When cyclo[CH2CH2CH2CH2CH2CH]_ads → cyclo[CH2CH2CH2CH2CHCH]_ads + H_ads at the iridium (100) surface is calculated with harmonic transition-state theory on optB88-vdW//rev-vdW-DF2 (remark: the same calculation in rev-vdW-DF2 missed its lab check on barriers), the log10 of the forward rate constant in s⁻¹ (200 °C) is 9.0, the log10 of the forward rate constant in s⁻¹ (300 °C) is 9.7, the log10 of the forward rate constant in s⁻¹ (400 °C) is 10.2 and the log10 of the backward rate constant in s⁻¹ (300 °C, per site at unit coverages) is 4.6. When the reaction AlH2(iPr-amd)* → AlH(iPr-amd)* + H* on Co(0001) (iPr-amd: N,N'-diisopropylacetamidinate) is calculated with harmonic transition-state theory on RPBE//rev-vdW-DF2, the log10 of the forward rate constant in s⁻¹ (200 °C) is 5.8, the log10 of the forward rate constant in s⁻¹ (300 °C) is 7.0, the log10 of the forward rate constant in s⁻¹ (400 °C) is 7.8, the log10 of the backward rate constant in s⁻¹ (300 °C, per site at unit coverages) is 13.1 and the log10 of the reaction probability per collision from the gas (300 °C) is -12.1. When the surface reaction CHOH_ads → COH_ads + H_ads on single-crystal Rh(100) is calculated with harmonic transition-state theory on RPBE//rev-vdW-DF2, the log10 of the forward rate constant in s⁻¹ (200 °C) is 11.0, the log10 of the forward rate constant in s⁻¹ (300 °C) is 11.4, the log10 of the forward rate constant in s⁻¹ (400 °C) is 11.7 and the log10 of the backward rate constant in s⁻¹ (300 °C, per site at unit coverages) is 4.1. We ran harmonic transition-state theory on rev-vdW-DF2 on the reaction MoO2(acac)2* → MoO2(CH3C(O)CHC(CH2)O)(acac)* + H* on Mo(321) precovered with 5.4 Si per nm² (1.67 nm² cell, acac: acetylacetonate) (remark: this method missed its lab check on clean surfaces' barriers; may be too fast, as any rise to the separated fragments isn't counted) and found that its log10 of the forward rate constant in s⁻¹ (200 °C) is 7.0, its log10 of the forward rate constant in s⁻¹ (300 °C) is 7.9, its log10 of the forward rate constant in s⁻¹ (400 °C) is 8.6 and its log10 of the reaction probability per collision from the gas (300 °C) is 0.0. When the reaction Al(EtCp)I2* → Al(EtCp)I* + I* on Al-terminated Ni2Al3(10-11) is calculated with harmonic transition-state theory on rev-vdW-DF2 (remark: this method missed its lab check on barriers; an adsorbate's ring lies on the surface, and has nearly left its metal), the log10 of the forward rate constant in s⁻¹ (200 °C) is 12.0, the log10 of the forward rate constant in s⁻¹ (300 °C) is 12.0 and the log10 of the forward rate constant in s⁻¹ (400 °C) is 12.1. We ran harmonic transition-state theory on r2SCAN+rVV10//rev-vdW-DF2 on the reaction Ru(PhEt)(chd)* → Ru(cyclo[C(CH2CH2)CHCHCHCHCH])(chd)* + H* on Ru(10-15) precovered with 5.9 CO per nm² (1.69 nm² cell, PhEt: ethylbenzene, chd: 1,3-cyclohexadiene) (remark: the same calculation in rev-vdW-DF2 missed its lab check on clean surfaces' barriers; a bond is so stretched that an adsorbate may be little more than its pieces; an adsorbate's ring lies on the surface, and has nearly left its metal; may be too fast, as any rise to the separated fragments isn't counted) and found that its log10 of the forward rate constant in s⁻¹ (200 °C) is 5.2, its log10 of the forward rate constant in s⁻¹ (300 °C) is 6.5 and its log10 of the forward rate constant in s⁻¹ (400 °C) is 7.4. We ran harmonic transition-state theory on optB88-vdW//rev-vdW-DF2 on the reaction Ti(N(CH3)2)2Cl2* → Ti(N(CH3)2)2Cl* + Cl* on Si-terminated C54-TiSi2(111) precovered with 5.1 I per nm² (slab cell with a surface area of 1.36 nm²) (remark: the same calculation in rev-vdW-DF2 missed its lab check on clean surfaces' barriers; the barrier may be too high, as the path starts above the reactants' lowest state; the layer rearranges into a higher form than its reference, and a lower one may exist; may be too fast, as any rise to the separated fragments isn't counted) and found that its log10 of the forward rate constant in s⁻¹ (200 °C) is 8.1, its log10 of the forward rate constant in s⁻¹ (300 °C) is 8.8 and its log10 of the forward rate constant in s⁻¹ (400 °C) is 9.3. When the reaction SiF2* → SiF* + F* on Mo/Si-terminated tetragonal MoSi2(110) is calculated with harmonic transition-state theory on r2SCAN+rVV10//rev-vdW-DF2 (remark: the same calculation in rev-vdW-DF2 missed its lab check on barriers), the log10 of the forward rate constant in s⁻¹ (200 °C) is 3.0, the log10 of the forward rate constant in s⁻¹ (300 °C) is 4.6, the log10 of the forward rate constant in s⁻¹ (400 °C) is 5.7, the log10 of the backward rate constant in s⁻¹ (300 °C, per site at unit coverages) is 8.3 and the log10 of the reaction probability per collision from the gas (300 °C) is 0.0.